Calculated properties

At the DFT-PBEsol level, KLaS2 in R-3m shows a wavenumber of the lowest-lying optical phonon at the Brillouin zone centre (negative if imaginary) of 94.69 cm⁻¹, a direction-averaged optical dielectric constant of 4.860, a directionally averaged long-wavelength refractive index of 2.205 and a refractive index difference ne − no of -0.311.
According to DFT-PBEsol, Au2AgSi in R-3m has an electrical resistivity at 300 K of 12.9 μΩ·cm.
At the PET-OMat-S (machine-learned potential) level, TaRuP in F4̄3m shows an average volume per atom of 16.8 Å3/atom.
At the MACE-MPA-0+D3(BJ) (machine-learned potential) level, Cd2OS in I-42d shows a formation energy of -0.90 eV per atom.